Within PBEsol, A15 Cr$_3$Si is found to have an enthalpy of formation of -0.4 eV per atom. Experiment gives it a formation enthalpy of -33 kcal/mol (298 K).
Within PBE+rVV10L, GeSi$_5$N$_8$ [I-4] is found to have an enthalpy of formation of -0.9 eV per atom.
Within PBEsol, TlY$_2$CuS$_4$ [Cmcm] is found to have an enthalpy of formation of -1.5 eV per atom.
Within PBE, ErMn$_6$Sn$_6$ [P6/mmm] is found to have an enthalpy of formation of -0.1 eV per atom.